Relaxed structures from a DFT study of Ti on Al's site near the interface of amorphous Al2O3 on amorphous InGa3Zn2O8

They can include metastable forms and reference structures, such as a clean host or a free molecule. Learned potentials proposed many of the starting structures, and made any amorphous part.

A periodic cell (Al51Ga30In10O158TiZn20, net moment 1 μB), relaxed in r2SCAN:
270
Lattice="11 0 0 0 11 0 0 0 25.3497" pbc="T T T"
Ga 8.355 3.919 0.225
O 7.868 9.386 0.204
O 0.276 9.91 0.273
In 2.498 3.908 0.447
Zn 7.582 0.343 0.716
Zn 3.594 0.677 0.684
O 5.587 7.199 0.687
Ga 9.581 9.093 0.921
Ga 5.528 5.238 0.953
Ga 3.437 7.354 0.991
O 3.674 5.479 1.147
O 8.95 5.479 1.13
O 5.782 3.198 1.2
O 1.513 7.735 1.18
In 10.988 6.195 1.251
O 8.969 2.83 1.598
O 2.985 2.287 1.669
Zn 10.912 2.859 1.708
O 3.29 10.087 1.705
O 0.352 0.979 1.768
Zn 1.433 9.715 1.899
O 8.983 10.561 2.116
O 6.267 0.351 2.163
O 0.801 4.454 2.3
O 9.864 7.801 2.319
Ga 6.033 2.094 2.61
Zn 8.297 6.405 2.747
O 6.007 5.515 2.78
O 3.934 7.819 2.769
O 7.252 8.007 3.056
Ga 10.275 0.371 3.174
Zn 8.695 3.671 3.278
Ga 5.625 7.289 3.328
Ga 3.852 9.85 3.429
Ga 2.819 2.005 3.453
In 7.288 10.019 3.459
O 0.376 9.826 3.598
O 0.951 6.713 3.83
O 4.643 2.535 3.854
O 7.278 2.452 3.926
Zn 4.781 4.572 3.894
Ga 10.709 8.063 3.957
O 2.864 0.33 4.109
Ga 1.271 4.809 4.058
O 10.004 1.889 4.255
O 8.727 5.253 4.284
Zn 2.794 7.131 4.304
O 5.421 9.759 4.377
O 1.75 2.945 4.569
O 3.109 5.212 4.656
O 8.696 10.692 4.891
O 2.961 8.899 5.032
Zn 1.61 10.326 5.119
Ga 8.314 1.533 5.201
O 5.183 7.213 5.154
Ga 5.487 2.443 5.555
O 5.908 4.253 5.601
O 10.069 8.002 5.651
Zn 10.708 2.921 5.844
O 0.527 4.715 5.805
Ga 4.64 8.849 5.957
O 6.657 1.132 6.086
In 7.828 4.997 6.194
Zn 4.83 5.842 6.397
O 8.755 2.882 6.488
In 2.448 3.874 6.515
Zn 10.765 6.324 6.608
O 4.039 2.423 6.721
In 9.14 9.584 6.678
O 0.589 10.299 6.704
O 4.561 10.441 6.984
O 7.109 9.152 7.189
O 0.952 2.475 7.424
Ga 6.344 10.811 7.38
O 9.205 5.734 7.495
O 1.33 7.044 7.535
O 6.343 5.983 7.637
Zn 1.566 0.63 7.68
O 3.663 5.082 7.739
O 4.252 8.036 7.758
Ga 0.867 8.754 7.79
O 8.826 0.269 8.05
Ga 4.444 1.914 8.436
In 8.04 2.24 8.471
O 10.125 8.915 8.514
O 6.128 1.17 8.688
Zn 2.947 6.726 8.662
Ga 3.891 9.768 8.656
In 6.218 7.806 8.751
O 3.144 0.723 8.867
Ga 5.464 4.815 8.943
O 2.074 9.464 8.934
Ga 0.363 2.717 9.193
O 7.139 3.998 9.153
Zn 8.78 5.16 9.265
O 9.659 3.235 9.56
O 5.513 9.684 9.623
O 0.24 0.865 9.715
O 4.502 3.277 9.667
Ga 9.589 10.906 9.746
O 1.617 3.92 9.842
O 4.891 6.297 9.935
Ga 9.532 7.908 9.937
O 7.823 7.255 9.963
Zn 1.901 0.009 10.305
O 10.157 6.251 10.358
Zn 6.317 0.233 10.543
O 8.214 0.987 10.558
O 2.312 6.94 10.702
Ga 3.092 3.307 10.83
O 9.773 9.473 11.017
In 0.857 5.454 11.116
O 3.017 9.831 11.317
O 2.443 1.711 11.519
In 9.108 2.604 11.635
Zn 7.741 6.311 11.724
Ga 4.307 6.427 11.695
Ga 2.203 8.363 11.949
O 5.328 1.041 12.035
O 3.474 4.679 12.036
O 10.961 3.624 12.058
O 8.184 4.476 12.147
O 5.989 6.93 12.389
Zn 3.704 0.169 12.505
O 10.289 1.131 12.829
Ga 1.094 1.413 12.785
Ga 9.803 9.09 12.852
O 3.47 7.517 13.036
O 8.453 7.822 12.989
O 0.616 8.364 13.008
O 0.735 5.721 13.28
Ga 6.175 1.849 13.404
Ga 6.684 8.246 13.52
O 1.997 10.982 13.522
O 8.018 2.128 13.626
O 5.957 3.665 13.679
Zn 4.101 4.167 13.746
Ti 0.141 4.079 13.827
Al 7.751 4.111 13.811
O 6.546 10.044 13.785
O 1.436 2.733 13.994
Al 0.746 7.137 14.311
O 9.705 10.035 14.437
Ga 9.42 0.947 14.57
O 9.465 4.066 14.622
O 7.471 5.623 14.788
Al 3.77 7.536 14.844
O 4.203 5.721 15.023
O 5.518 1.365 15.125
O 5.771 7.63 15.113
O 3.424 9.321 15.15
Al 2.055 10.468 15.181
O 2.114 6.858 15.325
O 10.34 7.288 15.324
Al 6.474 10.843 15.324
O 3.316 3.442 15.515
Al 5.872 5.813 15.642
Al 8.768 6.507 15.719
O 10.553 1.967 15.825
Al 1.543 2.539 15.814
O 0.892 4.325 15.787
O 8.07 0.384 15.917
Al 2.581 5.166 15.863
Al 9.966 9.011 15.948
O 0.702 9.659 16.043
O 2.32 0.97 16.052
O 8.293 8.227 16.108
Al 4.82 2.706 16.168
Al 9.778 3.546 16.42
O 5.837 4.145 16.49
O 5.779 9.814 16.547
Al 6.628 8.228 16.762
Al 4.12 9.364 16.801
O 9.023 5.191 16.924
O 8.116 2.877 16.976
O 4.123 7.648 17.058
O 6.735 6.383 17.191
Al 7.347 4.446 17.383
Al 8.018 1.208 17.492
O 2.65 5.309 17.613
O 4.382 1.959 17.667
O 2.936 10.217 17.655
O 1.62 2.609 17.759
Al 1.19 9.639 17.785
Al 2.755 1.045 17.924
O 10.271 9.14 18.116
O 10.39 3.486 18.186
Al 2.932 6.983 18.164
O 1.476 7.971 18.237
O 6.603 0.619 18.349
Al 1.292 4.359 18.381
O 9.449 0.841 18.467
Al 0.006 1.83 18.544
O 6.936 8.549 18.49
O 0.978 0.249 18.574
O 0.203 5.743 18.575
Al 9.546 5.077 18.965
Al 7.333 6.85 18.957
Al 10.836 7.451 18.963
O 7.599 4.795 19.099
O 9.082 6.881 19.089
Al 5.211 1.566 19.221
Al 9.547 10.279 19.347
Al 6.454 10.06 19.428
O 4.777 9.367 19.615
O 3.462 0.959 19.677
O 3.532 6.806 19.791
O 6.051 2.913 20.134
O 1.968 4.268 20.092
O 6.031 6.446 20.094
O 0.56 1.932 20.247
O 8.058 10.139 20.23
Al 1.082 0.18 20.478
Al 6.218 4.704 20.54
O 5.771 0.464 20.631
Al 4.979 7.848 20.621
O 2.179 9.759 20.58
O 9.882 4.711 20.678
O 0.277 7.502 20.68
Al 3.861 10.484 20.68
O 10.536 10.352 20.77
Al 3.028 5.513 20.853
Al 1.39 3.046 21.269
O 4.451 4.6 21.39
Al 6.654 1.811 21.494
Al 1.811 8.174 21.539
O 6.346 8.643 21.528
Al 0.132 5.84 21.561
O 3.679 8.237 21.875
Al 7.704 9.606 21.89
O 8.335 2.362 21.96
O 7.268 4.893 22.03
O 1.889 6.273 21.954
Al 8.951 4.225 22.144
O 1.097 0.436 22.269
O 2.769 2.464 22.264
O 0.499 4.003 22.41
O 3.992 10.944 22.486
Al 10.713 10.206 22.595
Al 4.211 3.406 22.679
O 9.185 9.075 22.713
O 7.185 0.135 22.835
O 5.702 2.471 22.846
O 9.847 6.046 22.769
O 0.904 8.857 23.033
Al 2.566 0.839 23.057
Al 6.646 5.783 23.442
O 5.074 6.407 23.372
Al 8.537 1.403 23.467
Al 4.284 7.925 23.478
Al 5.456 10.826 23.524
Al 9.317 7.491 23.552
O 10.027 0.497 23.872
O 9.315 3.756 23.933
O 7.642 7.135 24.027
Al 0.08 3.974 24.087
O 5.47 9.155 24.112
O 4.097 3.508 24.434
O 2.957 8.033 24.625
O 2.147 0.562 24.705
Al 5.75 2.608 24.775
O 6.687 4.599 24.821
Al 1.128 8.406 24.78
O 5.157 0.881 24.896
O 7.573 1.93 24.865
O 0.962 5.183 24.994
O 10.341 7.716 24.982
O 0.551 2.604 25.094
Al 6.649 8.217 25.065
Al 0.442 0.763 25.247

A periodic cell (Al51Ga30In10O158TiZn20, charge +1), relaxed in r2SCAN:
270
Lattice="11 0 0 0 11 0 0 0 25.3497" pbc="T T T"
Ga 8.353 3.902 0.225
O 7.859 9.379 0.216
O 0.271 9.904 0.278
In 2.505 3.905 0.434
Zn 7.554 0.329 0.707
Zn 3.592 0.678 0.677
O 5.598 7.198 0.719
Ga 9.576 9.089 0.921
Ga 5.534 5.237 0.953
Ga 3.429 7.343 0.997
O 8.938 5.463 1.148
O 5.785 3.194 1.204
O 3.676 5.471 1.156
In 10.972 6.189 1.241
O 1.505 7.725 1.189
O 8.967 2.821 1.61
O 2.981 2.29 1.671
Zn 10.914 2.866 1.694
O 3.283 10.101 1.72
O 0.353 0.985 1.76
Zn 1.433 9.701 1.894
O 8.974 10.553 2.13
O 6.263 0.352 2.176
O 0.776 4.463 2.319
O 9.857 7.794 2.322
Ga 6.031 2.095 2.613
O 6.004 5.51 2.79
Zn 8.291 6.406 2.754
O 3.921 7.821 2.775
O 7.25 7.999 3.1
Ga 10.28 0.375 3.151
Zn 8.675 3.687 3.265
Ga 5.613 7.286 3.32
Ga 3.845 9.862 3.439
Ga 2.813 2.008 3.451
In 7.279 10.014 3.461
O 0.367 9.827 3.593
O 4.638 2.543 3.857
O 7.268 2.457 3.943
Zn 4.764 4.577 3.886
O 0.943 6.718 3.872
Ga 10.701 8.068 3.956
O 2.859 0.342 4.127
Ga 1.258 4.814 4.069
O 10.007 1.857 4.272
O 8.724 5.248 4.298
Zn 2.79 7.135 4.314
O 5.411 9.772 4.391
O 1.744 2.945 4.576
O 3.102 5.208 4.67
O 8.653 10.684 4.92
O 2.942 8.91 5.038
Zn 1.59 10.338 5.11
Ga 8.314 1.53 5.202
O 5.153 7.222 5.153
Ga 5.495 2.458 5.547
O 5.906 4.269 5.608
O 10.052 8.007 5.647
Zn 10.72 2.903 5.835
O 0.525 4.701 5.823
Ga 4.615 8.854 5.959
O 6.661 1.16 6.116
In 7.819 4.994 6.198
Zn 4.814 5.851 6.395
O 8.767 2.876 6.493
In 2.451 3.867 6.51
Zn 10.75 6.324 6.588
O 4.053 2.438 6.725
In 9.13 9.585 6.681
O 0.554 10.303 6.685
O 4.545 10.446 6.988
O 7.103 9.167 7.211
O 0.963 2.453 7.429
Ga 6.322 10.816 7.371
O 9.191 5.744 7.492
O 1.325 7.048 7.499
O 6.321 6.002 7.645
Zn 1.553 0.592 7.706
O 3.649 5.087 7.742
O 4.227 8.045 7.775
Ga 0.854 8.75 7.757
O 8.852 0.269 8.062
Ga 4.451 1.923 8.437
In 8.038 2.227 8.461
O 10.12 8.89 8.492
O 6.129 1.166 8.696
Zn 2.912 6.721 8.671
Ga 3.875 9.78 8.664
In 6.193 7.821 8.756
O 3.15 0.744 8.876
Ga 5.445 4.827 8.934
O 2.041 9.532 8.875
O 7.125 3.992 9.101
Ga 0.363 2.716 9.185
Zn 8.76 5.142 9.25
O 9.656 3.226 9.55
O 5.495 9.691 9.63
O 0.242 0.872 9.72
O 4.499 3.29 9.664
O 1.604 3.928 9.835
Ga 9.594 10.916 9.758
Ga 9.512 7.911 9.917
O 4.866 6.298 9.952
O 7.793 7.302 9.968
Zn 1.909 0.032 10.317
O 10.078 6.237 10.378
Zn 6.313 0.231 10.543
O 8.215 0.988 10.557
O 2.162 6.952 10.618
Ga 3.084 3.322 10.822
O 9.79 9.475 10.996
In 0.796 5.441 11.109
O 3.006 9.81 11.284
O 2.447 1.72 11.504
In 9.126 2.591 11.641
Zn 7.826 6.315 11.72
Ga 4.414 6.381 11.739
Ga 2.202 8.32 11.895
O 5.326 1.02 12.034
O 3.495 4.679 12.032
O 10.973 3.61 12.057
O 8.196 4.46 12.126
O 6.065 6.893 12.411
Zn 3.712 0.129 12.497
O 10.303 1.108 12.809
Ga 1.106 1.419 12.78
Ga 9.838 9.103 12.841
O 3.5 7.497 12.97
O 8.499 7.827 12.97
O 0.636 8.366 12.992
O 0.699 5.729 13.261
Ga 6.183 1.837 13.395
Ga 6.736 8.236 13.532
O 2.01 10.981 13.501
O 8.028 2.113 13.604
O 5.965 3.654 13.646
Zn 4.101 4.132 13.747
Ti 0.149 4.08 13.843
Al 7.754 4.109 13.794
O 6.572 10.036 13.77
O 1.453 2.735 13.983
Al 0.741 7.141 14.301
O 9.719 10.032 14.43
Ga 9.429 0.938 14.561
O 9.465 4.049 14.61
O 7.483 5.623 14.769
Al 3.785 7.53 14.797
O 4.218 5.716 14.99
O 5.53 1.356 15.112
O 5.777 7.626 15.094
O 3.435 9.311 15.113
Al 2.064 10.462 15.163
O 2.133 6.856 15.277
O 10.345 7.284 15.329
Al 6.488 10.834 15.313
O 3.331 3.437 15.506
Al 5.882 5.809 15.625
O 0.915 4.334 15.75
Al 8.771 6.503 15.723
O 10.559 1.967 15.802
Al 1.559 2.538 15.805
Al 2.6 5.172 15.845
O 8.082 0.377 15.908
O 2.328 0.965 16.035
Al 9.971 9.009 15.955
O 0.715 9.65 16.025
O 8.29 8.227 16.087
Al 4.832 2.696 16.163
Al 9.759 3.524 16.416
O 5.845 4.14 16.467
O 5.785 9.807 16.53
Al 6.628 8.222 16.757
Al 4.125 9.353 16.771
O 9.023 5.174 16.912
O 8.107 2.862 16.971
O 4.135 7.641 17.044
O 6.745 6.377 17.175
Al 7.346 4.438 17.379
Al 8.02 1.193 17.489
O 2.656 5.31 17.595
O 2.946 10.208 17.63
O 4.39 1.952 17.659
O 1.627 2.608 17.741
Al 1.2 9.632 17.768
Al 2.764 1.036 17.913
O 10.273 9.134 18.088
O 10.388 3.471 18.171
Al 2.945 6.982 18.158
O 1.482 7.963 18.223
O 6.605 0.607 18.343
Al 1.31 4.354 18.377
O 9.456 0.828 18.457
Al 0.011 1.821 18.537
O 6.94 8.542 18.482
O 0.99 0.242 18.56
O 0.21 5.728 18.565
Al 10.845 7.438 18.948
Al 9.552 5.066 18.956
Al 7.339 6.842 18.951
O 7.6 4.791 19.091
O 9.09 6.872 19.067
Al 5.216 1.56 19.218
Al 9.549 10.264 19.337
Al 6.458 10.053 19.422
O 4.785 9.359 19.618
O 3.468 0.95 19.666
O 3.537 6.799 19.786
O 6.051 2.91 20.131
O 1.98 4.258 20.085
O 6.038 6.442 20.09
O 0.569 1.923 20.236
O 8.061 10.125 20.226
Al 1.088 0.17 20.468
Al 6.221 4.7 20.539
O 5.777 0.46 20.63
Al 4.984 7.842 20.622
O 2.188 9.751 20.578
O 9.882 4.706 20.672
O 0.281 7.495 20.667
Al 3.869 10.48 20.677
O 10.543 10.338 20.757
Al 3.032 5.508 20.851
Al 1.393 3.039 21.263
O 4.456 4.602 21.397
Al 6.656 1.81 21.492
Al 1.814 8.165 21.534
O 6.346 8.632 21.54
Al 0.131 5.836 21.552
O 1.886 6.264 21.949
O 3.681 8.217 21.878
Al 7.705 9.598 21.888
O 8.337 2.356 21.964
O 7.27 4.888 22.031
Al 8.954 4.219 22.142
O 1.097 0.427 22.262
O 2.772 2.457 22.261
O 0.497 3.993 22.403
O 3.995 10.936 22.485
Al 10.716 10.197 22.585
Al 4.213 3.398 22.676
O 9.188 9.07 22.711
O 7.188 0.125 22.84
O 5.704 2.463 22.848
O 9.852 6.042 22.765
O 0.904 8.847 23.031
Al 2.566 0.83 23.05
Al 6.649 5.775 23.444
O 5.076 6.402 23.411
Al 8.536 1.389 23.465
Al 9.317 7.485 23.547
Al 4.281 7.919 23.483
Al 5.458 10.817 23.525
O 10.031 0.491 23.87
O 9.316 3.761 23.938
O 7.646 7.127 24.033
Al 0.081 3.973 24.08
O 5.464 9.149 24.122
O 4.1 3.497 24.433
O 2.954 8.028 24.635
O 2.147 0.556 24.701
Al 5.754 2.603 24.773
O 6.687 4.59 24.825
Al 1.125 8.399 24.779
O 5.168 0.871 24.904
O 7.579 1.927 24.869
O 0.963 5.177 24.998
O 10.336 7.71 24.985
O 0.555 2.603 25.091
Al 6.645 8.206 25.066
Al 0.441 0.759 25.237

A periodic cell (Al51Ga30In10O158TiZn20, charge +1), relaxed in HSE06:
270
Lattice="11 0 0 0 11 0 0 0 25.3497" pbc="T T T"
Ga 8.363 3.945 0.218
O 7.862 9.371 0.21
O 0.269 9.909 0.274
In 2.526 3.907 0.405
Zn 7.527 0.31 0.692
Zn 3.578 0.69 0.67
O 5.594 7.207 0.663
Ga 5.537 5.253 0.936
Ga 9.577 9.091 0.919
Ga 3.446 7.348 0.969
O 3.683 5.478 1.109
O 8.946 5.503 1.126
O 5.791 3.196 1.194
In 10.977 6.2 1.225
O 1.515 7.725 1.162
O 8.977 2.87 1.595
O 0.337 1.002 1.735
O 2.967 2.313 1.669
Zn 10.927 2.89 1.657
O 3.274 10.129 1.74
Zn 1.432 9.695 1.883
O 8.974 10.547 2.135
O 6.277 0.362 2.189
O 0.741 4.494 2.334
O 9.875 7.804 2.319
Ga 6.044 2.107 2.609
O 3.936 7.827 2.741
O 5.988 5.534 2.767
Zn 8.3 6.423 2.75
Ga 10.282 0.392 3.126
O 7.246 8.013 3.083
Zn 8.675 3.683 3.272
Ga 5.614 7.305 3.32
Ga 3.849 9.894 3.448
Ga 2.823 2.029 3.452
In 7.285 10.018 3.461
O 0.366 9.847 3.586
O 4.65 2.557 3.85
O 7.275 2.455 3.941
Zn 4.775 4.591 3.888
O 0.947 6.745 3.886
Ga 10.704 8.089 3.957
O 2.869 0.37 4.139
Ga 1.259 4.838 4.068
O 10.001 1.839 4.282
O 8.694 5.253 4.294
Zn 2.804 7.148 4.272
O 5.418 9.76 4.379
O 1.755 2.97 4.571
O 3.103 5.223 4.656
O 8.613 10.68 4.948
O 2.956 8.923 5.007
O 5.144 7.223 5.144
Zn 1.594 10.337 5.102
Ga 8.305 1.526 5.209
Ga 5.484 2.47 5.549
O 5.907 4.275 5.607
O 10.044 8.036 5.644
Zn 10.705 2.924 5.846
O 0.526 4.715 5.814
Ga 4.612 8.854 5.948
O 6.645 1.176 6.12
In 7.812 4.988 6.191
Zn 4.813 5.861 6.408
O 8.756 2.87 6.497
In 2.445 3.879 6.497
Zn 10.746 6.343 6.588
O 4.05 2.458 6.729
In 9.113 9.586 6.697
O 0.593 10.309 6.702
O 4.547 10.439 6.978
O 7.102 9.181 7.241
O 0.958 2.493 7.445
Ga 6.314 10.826 7.368
O 9.181 5.729 7.469
O 1.296 7.072 7.53
Zn 1.525 0.63 7.727
O 3.624 5.095 7.731
O 6.31 6.004 7.659
O 4.229 8.045 7.762
Ga 0.851 8.776 7.793
O 8.853 0.28 8.074
Ga 4.443 1.929 8.436
In 8.037 2.228 8.474
O 10.108 8.905 8.503
Ga 3.875 9.778 8.646
O 6.121 1.168 8.696
Zn 2.895 6.724 8.672
In 6.181 7.823 8.765
O 3.149 0.739 8.86
Ga 5.441 4.832 8.947
O 2.06 9.507 8.919
O 7.116 3.987 9.091
Ga 0.357 2.731 9.205
Zn 8.756 5.15 9.235
O 9.648 3.224 9.564
O 5.478 9.691 9.628
O 0.253 0.874 9.701
O 4.472 3.297 9.656
Ga 9.598 10.932 9.768
O 1.582 3.932 9.889
Ga 9.493 7.924 9.927
O 4.861 6.299 9.963
O 7.785 7.292 9.964
Zn 1.939 0.043 10.327
O 10.078 6.255 10.368
Zn 6.301 0.24 10.548
O 8.223 1.002 10.566
O 2.172 6.93 10.665
Ga 3.077 3.326 10.844
O 9.77 9.482 11.006
In 0.768 5.455 11.134
O 2.983 9.809 11.338
O 2.438 1.721 11.524
In 9.121 2.598 11.663
Zn 7.797 6.321 11.74
Ga 4.393 6.384 11.75
Ga 2.2 8.31 11.929
O 3.53 4.665 12.049
O 5.338 1.009 12.068
O 10.935 3.643 12.088
O 8.176 4.457 12.145
O 6.042 6.912 12.421
Zn 3.729 0.101 12.541
O 10.319 1.124 12.83
Ga 1.124 1.405 12.823
Ga 9.828 9.094 12.852
O 3.492 7.488 13.005
O 8.477 7.838 12.977
O 0.62 8.352 13.004
O 0.7 5.721 13.284
Ga 6.195 1.824 13.428
O 8.037 2.104 13.616
Ga 6.72 8.237 13.555
O 2.031 10.988 13.556
O 5.979 3.637 13.689
Zn 4.126 4.143 13.771
Al 7.757 4.106 13.817
O 6.556 10.033 13.807
Ti 0.143 4.081 13.861
O 1.441 2.749 13.999
Al 0.739 7.133 14.319
O 9.713 10.033 14.435
Ga 9.43 0.941 14.576
O 9.467 4.05 14.629
O 7.484 5.619 14.795
Al 3.781 7.526 14.838
O 4.219 5.715 15.021
O 5.533 1.351 15.139
O 5.785 7.619 15.122
O 3.446 9.306 15.144
Al 2.081 10.459 15.215
O 2.127 6.847 15.297
O 10.335 7.281 15.333
Al 6.485 10.827 15.348
O 3.333 3.437 15.521
Al 5.883 5.809 15.653
O 10.556 1.972 15.814
Al 1.556 2.548 15.821
O 0.914 4.334 15.765
Al 8.764 6.5 15.752
O 8.079 0.381 15.925
Al 2.598 5.166 15.862
Al 9.972 9.005 15.95
O 0.708 9.646 16.037
O 2.322 0.98 16.056
O 8.299 8.226 16.115
Al 4.832 2.696 16.183
Al 9.756 3.519 16.434
O 5.844 4.141 16.494
O 5.788 9.794 16.56
Al 6.641 8.219 16.785
Al 4.131 9.341 16.811
O 9.024 5.169 16.933
O 8.108 2.86 16.995
O 4.119 7.625 17.05
O 6.755 6.374 17.193
Al 7.349 4.434 17.394
Al 8.014 1.189 17.51
O 2.645 5.304 17.608
O 2.922 10.209 17.611
O 4.391 1.945 17.674
O 1.624 2.611 17.756
Al 1.186 9.628 17.781
Al 2.761 1.036 17.921
O 10.279 9.133 18.108
O 10.397 3.479 18.183
Al 2.927 6.973 18.161
O 1.477 7.963 18.24
O 6.61 0.592 18.371
Al 1.297 4.354 18.385
O 9.469 0.839 18.452
Al 0.019 1.826 18.54
O 6.935 8.521 18.514
O 0.987 0.241 18.57
O 0.208 5.733 18.581
Al 9.554 5.069 18.965
Al 7.341 6.827 18.973
Al 10.84 7.441 18.965
O 7.596 4.792 19.106
O 9.09 6.867 19.082
Al 5.223 1.533 19.222
Al 9.571 10.286 19.335
Al 6.455 10.007 19.498
O 4.744 9.361 19.57
O 3.463 0.938 19.668
O 3.542 6.789 19.78
O 6.054 2.894 20.14
O 1.977 4.264 20.091
O 6.037 6.433 20.113
O 0.577 1.926 20.239
O 8.091 10.171 20.222
Al 1.094 0.176 20.47
Al 6.219 4.686 20.546
O 5.765 0.446 20.645
Al 4.97 7.845 20.578
O 2.179 9.75 20.582
O 9.883 4.705 20.68
O 0.279 7.491 20.68
Al 3.859 10.467 20.672
O 10.553 10.344 20.76
Al 3.038 5.506 20.853
Al 1.4 3.041 21.262
O 4.456 4.586 21.397
O 6.356 8.726 21.395
Al 6.665 1.795 21.49
Al 1.811 8.167 21.53
Al 0.142 5.829 21.553
O 1.898 6.274 21.945
O 3.692 8.236 21.853
Al 7.728 9.628 21.871
O 8.34 2.362 21.963
O 7.271 4.88 22.033
Al 8.953 4.217 22.14
O 1.095 0.433 22.261
O 2.771 2.454 22.262
O 0.512 4.005 22.399
O 3.985 10.937 22.481
Al 10.721 10.204 22.581
Al 4.224 3.376 22.665
O 9.191 9.076 22.701
O 7.199 0.138 22.826
O 5.706 2.436 22.848
O 9.867 6.039 22.771
Al 2.562 0.829 23.045
O 0.904 8.852 23.028
Al 6.652 5.782 23.432
O 5.094 6.432 23.359
Al 8.543 1.406 23.466
Al 9.333 7.491 23.533
Al 4.285 7.937 23.46
Al 5.461 10.842 23.496
O 10.031 0.496 23.863
O 9.32 3.756 23.933
O 7.652 7.141 23.991
Al 0.085 3.976 24.07
O 5.496 9.159 24.058
O 4.114 3.489 24.42
O 2.968 8.053 24.62
O 2.143 0.557 24.693
Al 5.763 2.589 24.773
O 6.694 4.613 24.824
Al 1.128 8.412 24.772
O 5.171 0.86 24.904
O 7.578 1.92 24.866
O 0.968 5.16 25.007
O 10.341 7.721 24.975
Al 6.652 8.211 25.026
O 0.563 2.604 25.068
Al 0.437 0.763 25.222
